DFT results

CdMgTe3Zn in P3m1, point defect Bi(Te) (next to 4 Cd), 1 of 18 replaced by GGA-PBE (remark: doubtful: the moment doesn't fit the electron count, so bands are partly filled on this k-mesh) → total spin magnetic moment of the cell 0.556 Bohr magnetons, maximum spin magnetic moment on a single atom 0.127 Bohr magnetons
AgP2BiS6, Si substituting for P (site 1 of 2) in a sheet, 1 in 6 by HSE (remark: doubtful) → total spin magnetic moment of the cell 1 Bohr magnetons
VAl3O6 in R3, Cd substituting for V, 1 in 4 by PBEsol+U → total spin magnetic moment of the cell 5 Bohr magnetons, maximum spin magnetic moment on a single atom 1.644 Bohr magnetons
indium monoarsenide, point defect V(As)^{0}, supercell of 32 atoms by GGA-PBE (remark: doubtful) → total spin magnetic moment of the cell 0.346 Bohr magnetons, maximum spin magnetic moment on a single atom 0.013 Bohr magnetons
indium monophosphide in I-4m2, point defect Pb(In), -0.5% biaxial strain in the (001) plane, 1/16 doping by PBE+D3 (remark: doubtful) → total spin magnetic moment of the cell 0.500 Bohr magnetons, maximum spin magnetic moment on a single atom 0.098 Bohr magnetons
YSc3AlN5 in Cm, neutral Sc vacancy (site 3 of 3), 50-atom cell by GGA-PBEsol (remark: doubtful) → total spin magnetic moment of the cell 1 Bohr magnetons
willemite-II trisilicon tetranitride in I-43d, point defect Al(Si), 16.7% Al-doped by BLYP → total spin magnetic moment of the cell 1 Bohr magnetons, maximum spin magnetic moment on a single atom 0.105 Bohr magnetons
Li4PH in C2/c, C substituting for P, 1 in 4 by LDA → total spin magnetic moment of the cell 1 Bohr magnetons, maximum spin magnetic moment on a single atom 0.427 Bohr magnetons
wurtzite-derived magnesium germanium nitride, point defect C(N) (site 2 of 2), 12.5% C-doped by LDA → total spin magnetic moment of the cell 1 Bohr magnetons, maximum spin magnetic moment on a single atom 0.336 Bohr magnetons
MgCdZn4O6 in P3m1, neutral Zn vacancy (site 3 of 4), 36-atom cell by PBEsol+D3 (remark: doubtful: the moment doesn't fit the electron count, so bands are partly filled on this k-mesh) → total spin magnetic moment of the cell 1.843 Bohr magnetons, maximum spin magnetic moment on a single atom 0.373 Bohr magnetons
aluminium arsenide in Cmc21, point defect V(As)^{0}, biaxially strained by -1% in the (10-10) plane, cell of 32 atoms by mBJ → total spin magnetic moment of the cell 1 Bohr magnetons, maximum spin magnetic moment on a single atom 0.054 Bohr magnetons
ordered Sn0.75Ge0.25O2 in Immm, point defect V(Sn)^{0} (site 2 of 2), supercell of 24 atoms by r2SCAN+D3(BJ) → total spin magnetic moment of the cell 4 Bohr magnetons, maximum spin magnetic moment on a single atom 0.542 Bohr magnetons
HfO8Sn3 in C222, point defect N(O) (site 3 of 3), 4.17% N-doped by BLYP → total spin magnetic moment of the cell 1 Bohr magnetons, maximum spin magnetic moment on a single atom 0.896 Bohr magnetons
ordered In0.5Al0.5As in P1, point defect V(In)^{0} (site 2 of 3), supercell of 24 atoms by GGA-PBEsol (remark: doubtful) → total spin magnetic moment of the cell 0.093 Bohr magnetons, maximum spin magnetic moment on a single atom 0.023 Bohr magnetons
ordered Ga0.5Al0.5P in P-4m2, point defect V(Ga)^{0}, supercell of 32 atoms by GGA-PBE (remark: doubtful: the moment doesn't fit the electron count, so bands are partly filled on this k-mesh) → total spin magnetic moment of the cell 1.889 Bohr magnetons, maximum spin magnetic moment on a single atom 0.169 Bohr magnetons
Na3AlP2 in C2/c, neutral Al vacancy, 24-atom cell by optB86b-vdW → total spin magnetic moment of the cell 2.998 Bohr magnetons, maximum spin magnetic moment on a single atom 0.260 Bohr magnetons
tungsten(IV) oxide in P63/mmc, point defect W(i)^{0}, supercell of 24 atoms by LDA → total spin magnetic moment of the cell 0.000 Bohr magnetons, maximum spin magnetic moment on a single atom 0.001 Bohr magnetons
zinc-blende titanium(IV) carbide in F-43m, point defect As(C), 1 of 16 replaced by r²SCAN (remark: doubtful) → total spin magnetic moment of the cell 0.464 Bohr magnetons, maximum spin magnetic moment on a single atom 0.032 Bohr magnetons
Ga3InS2Se2 in P3m1, point defect As(S) (next to 3 In), 1 of 8 replaced by PBE+D3(BJ) (remark: doubtful) → total spin magnetic moment of the cell 0.222 Bohr magnetons, maximum spin magnetic moment on a single atom 0.064 Bohr magnetons
chalcopyrite LiGaTe2 in I-42d, Ge substituting for Ga, 1 in 10 by LDA → total spin magnetic moment of the cell 0.968 Bohr magnetons, maximum spin magnetic moment on a single atom 0.124 Bohr magnetons
SiGe3 in P-4m2, neutral Si vacancy, 32-atom cell by r2SCAN+rVV10 (remark: doubtful: the moment doesn't fit the electron count, so bands are partly filled on this k-mesh) → total spin magnetic moment of the cell 0.664 Bohr magnetons, maximum spin magnetic moment on a single atom 0.038 Bohr magnetons
HfO8Ti2Zr in Pm, point defect N(O) (site 1 of 8), 6.25% N-doped by LDA → total spin magnetic moment of the cell 0.999 Bohr magnetons, maximum spin magnetic moment on a single atom 0.460 Bohr magnetons
ordered W0.25Mo0.75S2 in P-6m2, point defect Re(Mo) (site 2 of 2), 16.7% Re-doped by PBE+D3(BJ) (remark: doubtful) → total spin magnetic moment of the cell 0.438 Bohr magnetons, maximum spin magnetic moment on a single atom 0.325 Bohr magnetons
Al3Cd2CrS8 in R-3m, point defect V(S)^{0} (next to 3 Al and 1 Cd), supercell of 28 atoms by r²SCAN → total spin magnetic moment of the cell 6 Bohr magnetons, maximum spin magnetic moment on a single atom 2.788 Bohr magnetons